DFT results

Sn migration by the vacancy mechanism in Ti2CN in I41/amd (an ordered alloy, on Ti's site, paired with a vacancy of Ti) was studied in PBEsol on r2SCAN geometries (remark: the same calculation in r2SCAN missed its lab check; diffusion in real samples may be far faster), where its equilibrium-vacancy diffusion activation energy with μ_Ti set to bulk Ti equals 10.17 eV.

Within PBEsol on HSE06 geometries, the complex formed by indium-site zirconium and an oxygen interstitial (Zr_In–O_i) in bixbyite In2O3 in Ia-3, no. 206 (charge 0, spin 1/2, on the In site with 6 O at a mean 2.19 Å, about C1 symmetry, nucleus: O with 3 In at 2.11 to 2.23 Å and 1 Zr at 2.18 Å, 2.49 Å from the atom with the most spin) (remark: this charge is never the stable one) is found to have a ¹⁷O Fermi contact term of -7.35 MHz, an anisotropic ¹⁷O hyperfine coupling constant b (A∥ = a + 2b) of -5.61 MHz and a Voronoi spin population of the atom of 0.032 electrons.